Calculated properties

At the r2SCAN level, VMo4Rh5 (Pmmm) shows a formation energy from the elements of -0.22 eV atom⁻¹.

According to r²SCAN+rVV10, triclinic Bi₂N₂Se₃ (P1̄, No. 2) has a formation energy from the elements of -0.22 eV atom⁻¹.

At the r2SCAN level, AgCuSbS4 (Imma) shows a formation energy from the elements of -0.16 eV atom⁻¹.

At the r2SCAN level, hexagonal intermetallic MoRu₇ (P6̄m2, No. 187) shows a formation energy from the elements of -0.04 eV atom⁻¹.